## La5Y5Sc2 [C2/m]
r2SCAN results
net spin moment: 0.0 Bohr magnetons per atom

## Cr2K2AsSe6 [C2/m, monoclinic]
r²SCAN+rVV10 results
principal component of the electric field gradient at the potassium site: -2.22 ×10²¹ V/m²
ηQ(K): 0.14
magnitude of the K quadrupole coupling constant: 3.24 MHz
highest nuclear quadrupole resonance frequency of potassium: 1.62 MHz
principal component of the electric field gradient at the chromium site: 0.83 ×10²¹ V/m²
ηQ(Cr): 0.04

## CuRb2CsCl5 [I422, tetragonal]
r²SCAN+U+rVV10 results
m(Cu): 0.62 μB

## CaVNiP2 [I-4m2]
r2SCAN results
d ln μ/d ln V of the magnetic moment μ: 0.64
bulk modulus (K): 61.6 GPa